First-principles data

NbMo<sub>2</sub>Pt<sub>2</sub>Ge<sub>6</sub> (Cm, no. 8) by r2SCAN → electronic density of states near the Fermi level (within about 0.4 eV) 0.510 states/eV per atom
CsCl<sub>3</sub> (R-3m, no. 166) by PBEsol+D3(BJ) → ΔE<sub>f</sub> -1.2 eV/atom